Calculated properties

Within optB88-vdW, Sc-site Ta in ZnScMg2 (I4/mmm) (1-in-10 replacement) (remark: doubtful: it includes the strain energy of another functional's geometry) is found to have a substitution energy of 1.64 eV.

Within SOGGA, the (010) surface of Hf3P (Cmcm) (15.4 Å film) is found to have an E_vac − E_F of 4.01 eV.

Neutral O at an interstitial site in Ni2Pt2Co (R3m) (supercell of 35 atoms) was studied in r2SCAN, where its DOS near E_F (about ±0.4 eV) equals 0.912 states/eV per atom, its spin polarisation near the Fermi level equals -54.92 %, its M_tot per cell equals 29.35 μB and its highest spin magnetic moment among all atomic sites equals 2.118 μB.

Within r2SCAN, a (001) surface slab of Ni3Nb (roughly 14 Å in thickness, outermost Nb sites occupied by Ta) is found to have an E_vac − E_F of 4.42 eV.